DFT results

At the DFT-r2SCAN level, niobium mononitride (space group I4_1md, no. 109) shows a phonon frequency ω of the mode with the highest Raman intensity of 529 cm-1, a percent area of the most intense Raman band of 57, an absolute Raman scattering efficiency of the strongest line of 4800 ×10⁻⁹ per cm per sr, a summed Raman efficiency ΣS_i (all peaks) of 8400 ×10⁻⁹ per cm per sr and a mean optical dielectric constant of 22.20.

At the DFT-r2SCAN level, Lu3Y13O24 (space group P1) shows a phonon frequency ω of the mode with the highest Raman intensity of 375 cm-1, a percent area of the most intense Raman band of 22, an absolute Raman scattering efficiency of the strongest line of 44 ×10⁻⁹ per cm per sr, a summed Raman efficiency ΣS_i (all peaks) of 200 ×10⁻⁹ per cm per sr and a mean optical dielectric constant of 3.78.

According to r2SCAN+rVV10 and r2SCAN, Ag4ZrSe4 (space group I-42m) has a phonon frequency ω of the mode with the highest Raman intensity of 233 cm-1, a percent area of the most intense Raman band of 42, an absolute Raman scattering efficiency of the strongest line of 3200 ×10⁻⁹ per cm per sr, a summed Raman efficiency ΣS_i (all peaks) of 7600 ×10⁻⁹ per cm per sr and a mean optical dielectric constant of 6.95.

At the DFT-r2SCAN level, silicon dioxide (space group C222_1, no. 20) shows a phonon frequency ω of the mode with the highest Raman intensity of 386 cm-1, a percent area of the most intense Raman band of 36, an absolute Raman scattering efficiency of the strongest line of 21 ×10⁻⁹ per cm per sr, a summed Raman efficiency ΣS_i (all peaks) of 59 ×10⁻⁹ per cm per sr and a mean optical dielectric constant of 2.15. Experimentally, SiO2 (phase not stated) has an electronic permittivity of 2.3 (from n squared).

According to DFT-r2SCAN, V4SrNa2O12 (space group P4/nbm, no. 125) has a phonon frequency ω of the mode with the highest Raman intensity of 986 cm-1, a percent area of the most intense Raman band of 28, an absolute Raman scattering efficiency of the strongest line of 300 ×10⁻⁹ per cm per sr, a summed Raman efficiency ΣS_i (all peaks) of 1100 ×10⁻⁹ per cm per sr and a mean optical dielectric constant of 3.28.

At the DFT-r2SCAN level, half-Heusler GaPtTa shows a phonon frequency ω of the mode with the highest Raman intensity of 173 cm-1, a percent area of the most intense Raman band of 99, an absolute Raman scattering efficiency of the strongest line of 13000 ×10⁻⁹ per cm per sr, a summed Raman efficiency ΣS_i (all peaks) of 14000 ×10⁻⁹ per cm per sr and a mean optical dielectric constant of 18.42.

At the DFT-r2SCAN level, BiCoTi (space group F-43m, no. 216) shows a phonon frequency ω of the mode with the highest Raman intensity of 239 cm-1, a percent area of the most intense Raman band of 83, an absolute Raman scattering efficiency of the strongest line of 12000 ×10⁻⁹ per cm per sr, a summed Raman efficiency ΣS_i (all peaks) of 14000 ×10⁻⁹ per cm per sr and a mean optical dielectric constant of 20.41.

At the DFT-r2SCAN level, Ag2BaGeS4 (space group I-42m, no. 121) shows a phonon frequency ω of the mode with the highest Raman intensity of 363 cm-1, a percent area of the most intense Raman band of 61, an absolute Raman scattering efficiency of the strongest line of 2300 ×10⁻⁹ per cm per sr, a summed Raman efficiency ΣS_i (all peaks) of 3900 ×10⁻⁹ per cm per sr and a mean optical dielectric constant of 6.00.

According to DFT-r2SCAN, Al2CaC2 (space group P-3m1, no. 164) has a phonon frequency ω of the mode with the highest Raman intensity of 402 cm-1, a percent area of the most intense Raman band of 57, an absolute Raman scattering efficiency of the strongest line of 1400 ×10⁻⁹ per cm per sr, a summed Raman efficiency ΣS_i (all peaks) of 2400 ×10⁻⁹ per cm per sr and a mean optical dielectric constant of 7.99.

At the DFT-r2SCAN level, Sr7H12Br2 (space group P-6, no. 174) shows a phonon frequency ω of the mode with the highest Raman intensity of 660 cm-1, a percent area of the most intense Raman band of 24, an absolute Raman scattering efficiency of the strongest line of 48 ×10⁻⁹ per cm per sr, a summed Raman efficiency ΣS_i (all peaks) of 200 ×10⁻⁹ per cm per sr and a mean optical dielectric constant of 3.77.

At the DFT-r2SCAN level, Sn2CaSrO6 (space group Pmn2_1, no. 31) shows a phonon frequency ω of the mode with the highest Raman intensity of 314 cm-1, a percent area of the most intense Raman band of 35, an absolute Raman scattering efficiency of the strongest line of 56 ×10⁻⁹ per cm per sr, a summed Raman efficiency ΣS_i (all peaks) of 160 ×10⁻⁹ per cm per sr and a mean optical dielectric constant of 3.97.

According to DFT-r2SCAN, Mg3V2O8 (space group Cmce) has a phonon frequency ω of the mode with the highest Raman intensity of 883 cm-1, a percent area of the most intense Raman band of 45, an absolute Raman scattering efficiency of the strongest line of 260 ×10⁻⁹ per cm per sr, a summed Raman efficiency ΣS_i (all peaks) of 560 ×10⁻⁹ per cm per sr and a mean optical dielectric constant of 3.56.